Compound; Symmetry; System; Theory; Remark; Result
Cd2SnSiP4; I-4, #82; In_{Cd} center, Wyck. 2a, frac. coords. 0 0 0; HSE06; -; "donor level (+1/0) above Ev 1.94 eV; donor level (+1/0) below Ec 0.01 eV"
magnesite (MgCO3); R-3c, #167; N_{O} center; HSE06; further charges may be stable; "acceptor level (0/-1) above Ev 3.53 eV; acceptor level (0/-1) below Ec 3.63 eV"